First-principles data

- Ru2Ga2Ge (P-3m1): r2SCAN+D3(BJ)-ATM volume 15.4 Å³ per atom